When an isolated pair of neutral C and Cd atoms (lowest electronic state found, head-on collision, by centre-of-mass energy) is calculated with scalar-relativistic ωB97M-V (remark: not checked against measurements), the distance of closest approach (at 1000 eV) is 0.4175 Å and the distance of closest approach (at 3000 eV) is 0.2676 Å.

When an isolated system of one neutral fluorine atom and one neutral gold atom (lowest state identified, atoms colliding head-on, vs. initial relative kinetic energy) is calculated with scalar-relativistic CCSD(T) (remark: not checked against measurements), the distance of closest approach (at 1 eV) is 1.519 Å, the distance of closest approach (at 3 eV) is 1.458 Å, the distance of closest approach (at 10 eV) is 1.332 Å, the distance of closest approach (at 30 eV) is 1.164 Å, the distance of closest approach (at 100 eV) is 0.937 Å and the distance of closest approach (at 300 eV) is 0.721 Å.

When an isolated pair of neutral V and Y atoms (lowest electronic state found, head-on collision, by centre-of-mass energy) is calculated with scalar-relativistic LDA (remark: not checked against measurements), the distance of closest approach (at 1000 eV) is 0.572 Å and the distance of closest approach (at 3000 eV) is 0.3944 Å.

We ran scalar-relativistic MP2 on an isolated pair of neutral Li and Ni atoms (lowest electronic state found, head-on collision, by centre-of-mass energy) (remark: not checked against measurements; less sure, as one determinant describes the pair poorly; far from CCSD(T), as second order isn't enough) and found that its distance of closest approach (at 3 eV) is 1.237 Å.